Calculated properties

perovskite PdSrH3 by r2SCAN => density 5.85 g/cm³, energy above competing phases -52 meV/atom, cohesive energy 3.16 eV/atom, states at Fermi level 0.13 per eV per atom